DFT results

At the GGA-PBEsol level, the (001) surface of HfPd2Au6 (space group C2/m) (12.3 Å film) shows an average DOS within approximately ±0.2 eV of the Fermi level of 0.359 states/eV per atom.
According to GGA-PBEsol, the (001) surface of Co6 Mn5 Si1 (space group Immm, #71) (slab thickness = 17.8 Å) has an average DOS within approximately ±0.2 eV of the Fermi level of 0.859 states/eV per atom, a spin polarization near the Fermi level of 47.77 % and a maximum local spin moment of 3.258 μ_B.
According to r2SCAN+SOC, the (101) surface of Cu1 La4 Mg1 (space group P4/mmm, #123) (slab thickness = 10.6 Å) has an average DOS within approximately ±0.2 eV of the Fermi level of 1.155 states/eV per atom.
At the HSE06 hybrid DFT level, the (010) surface of Rh2 Sc7 Se2 (space group Imm2, #44) (slab thickness = 14.0 Å) shows an average DOS within approximately ±0.2 eV of the Fermi level of 0.508 states/eV per atom.
According to HSE06 hybrid DFT, the (112̄0) surface of ordered Zr₀.₇₅Ti₀.₂₅As (space group P3m1, #156) (slab thickness = 7.5 Å) has an average DOS within approximately ±0.2 eV of the Fermi level of 0.484 states/eV per atom.
According to GGA-PBEsol, S1 Sb2 W1 (space group C2/m, #12) has an average DOS within approximately ±0.2 eV of the Fermi level of 0.157 states/eV per atom.
At the GGA-PBEsol level, the (100) surface of Ca1 Co1 Ge2 Ni1 (space group I4̄m2, #119) (slab thickness = 4.0 Å) shows an average DOS within approximately ±0.2 eV of the Fermi level of 0.679 states/eV per atom and a maximum local spin moment of 0.000 μ_B.
At the optB88-vdW level, the (001) surface of Au1 Ga6 Ru5 (space group Immm, #71) (slab thickness = 19.1 Å) shows an average DOS within approximately ±0.2 eV of the Fermi level of 0.584 states/eV per atom.
At the rVV10 level, Ir1 Nb1 (space group P4/mmm, #123) shows an average DOS within approximately ±0.2 eV of the Fermi level of 0.806 states/eV per atom and a mean Fermi velocity ⟨vF⟩ of 6.253 10⁵ m/s.
According to HSE06 hybrid DFT, the (110) surface of S1 Ti3 (space group Cmcm, #63) (slab thickness = 9.4 Å) has an average DOS within approximately ±0.2 eV of the Fermi level of 0.448 states/eV per atom.
At the r2SCAN meta-GGA level, the (11-20) surface of PdNi3GeSi (space group P3m1) (5.9 Å film) shows an average DOS within approximately ±0.2 eV of the Fermi level of 0.649 states/eV per atom.
At the r2SCAN meta-GGA level, the (100) surface of ordered Hf₀.₅Zr₀.₅TiAs (space group I4mm, #107) (slab thickness = 3.7 Å) shows an average DOS within approximately ±0.2 eV of the Fermi level of 1.292 states/eV per atom.